Simulation summary

DFT-PBEsol gives Cu3Ag2Zn [Cmmm, #65] (at the lattice parameters of Au3Ag2Zn) a N(E) within ~0.4 eV of EF of 0.320 states/eV per atom.
EAM (force field) predicts that Fe2Pd8Pt [C2/m] (remark: without LO-TO splitting) has an ω_max(Γ) of 219 1/cm.
PBE+U gives Ca2GdIr2Ga7 [R-3m, #166] a largest atomic spin magnetic moment of 6.930 μB.
hybrid DFT (HSE06) gives CaYSe2 [R-3m, #166] a N(E) within ~0.2 eV of EF of 0.304 states/eV per atom and an average vF of 7.493 10⁵ m/s.
DFT (LDA) gives NiBiNO [P4/nmm, #129] a N(E) within ~0.2 eV of EF of 0.282 states/eV per atom.
PET-OMat-S (machine-learned potential) gives MnSTe [F-43m, #216] a longitudinal acoustic velocity (polycrystalline average) of 3.932 km/s, a speed of sound (shear waves, polycrystal) of 2.255 km/s and a θD from elastic constants of 277.7 K.
DFT (r2SCAN) gives CoRuCu10 [Cm, #8] (ordered, space group Imm2) a net magnetic moment μ of 0.2 μB/atom.
SevenNet-0 (machine-learned potential) predicts that ordered Ta0.2Nb0.8N [R-3m, #166] (6 GPa) has a mean atomic volume of 11 Å³ per atom.
DFT (r2SCAN) gives InNbO4 [P2/c] a shortest Nb–X distance (X in the first shell) of 1.884 Å and a d_max from Nb to its first coordination shell of 2.156 Å.
N12 predicts that RuAu5 [C2/m] has a formation energy from the elements of 0.2 eV atom⁻¹.
hybrid DFT (HSE06) predicts that Ti2FeN [R-3m] has a mean atomic volume of 12 Å³ per atom.
PET-OMat-S (machine-learned potential) gives Zr2HgAl [Cmmm, #65] a lowest zone-center optical phonon frequency (negative if imaginary) of 59.95 1/cm.